Simulation summary

aqueous Ga-N scission with HF2⁻ as the etching species (Ga(OH)2(H2O)-NHGa(OH)2(H2O) cluster for GaN), 3 additional explicit H₂O, etchant at 1 mol L⁻¹, path starting with binding of the new group at the metal center | ωB97M-V/SMD//B3LYP-D4 (remark: this method missed its lab check; includes the metal's uptake of water; the metal may hold too few waters; forms with a further bridge, which can be much lower, were left out) | ΔEel(separated reactants → product complex): -119.4 kJ mol⁻¹
gas-phase ion-pair formation e⁻ + n-C3F7OCF=CF2 → CF3CFCF2OCFCF2⁺ (rearranged) + F⁻ + e⁻, parent molecule: perfluoro(propyl vinyl ether) | r2SCAN-D4//ωB97X-D3(BJ) (remark: not checked against measurements; a ground state's spin is unsure) | minimum energy thermochemically required for the reaction at 0 K: 10.59 eV